Computed values

RbAuBr4 (space group P21/c) | r2SCAN+rVV10 (remark: without LO-TO splitting) | top optical phonon 249 cm⁻¹